Simulation summary

Formula  Space group  Theory  Γ-point spin-phonon shift [cm^-1]  Lowest q = 0 optical vibrational frequency among the two magnetically ordered states [cm^-1]
rhombohedral BiCr8Mo7F48  R-3  r2SCAN+U  11  50